With ωB97M-V/SMD//B3LYP-D4 with 12 explicit outer waters and a learned potential's vibrations, we obtain for the aqueous conversion of [PbF2(H2O)] (trigonal pyramidal, singlet) to [PbF2(H2O)2] (seesaw, singlet) (balanced by liquid water) (remark: not checked against measurements; unsure by about 10 kJ/mol) a standard free energy change ΔG° at 25 °C of 12.0 kJ mol⁻¹.
With LC-ωPBE-D3(BJ)/SMD//B3LYP-D4 with no outer waters, we obtain for the aqueous conversion of [GaF3(OH)(H2O)2]⁻ (octahedral, singlet) to [GaF3(OH)]⁻ (tetrahedral, singlet) (stoichiometry completed with H₂O(l)) (remark: not checked against measurements) a standard free energy change ΔG° at 25 °C of -48.3 kJ mol⁻¹.
With PBE0-D3(BJ)/SMD//B3LYP-D4 with no outer waters, we obtain for the aqueous conversion of [Zr(NH2O)(OH)(H2O)5]²⁺ (distorted dodecahedral, singlet, ligand bound by 1 O on N and 1 amine N) to [Zr(NH2O)(OH)(H2O)4]²⁺ (pentagonal bipyramidal, singlet, ligand bound by 1 O on N and 1 amine N) (balanced by liquid water; ligand, in any protonation state: hydroxylamine) (remark: not checked against measurements) a standard free energy change ΔG° at 25 °C of -11.1 kJ mol⁻¹.
Calculations on the aqueous conversion of [Hf(C2O4)(OH)4]²⁻ (distorted octahedral, singlet, ligand bound by 2 carboxyl O) to [Hf(C2O4)(OH)4(H2O)]²⁻ (pentagonal bipyramidal, singlet, ligand bound by 2 carboxyl O) (balanced by liquid water; ligand, in any protonation state: oxalate) with r2SCAN-D4/SMD//B3LYP-D4 with no outer waters (remark: not checked against measurements) yield a standard free energy change ΔG° at 25 °C of 23.3 kJ mol⁻¹.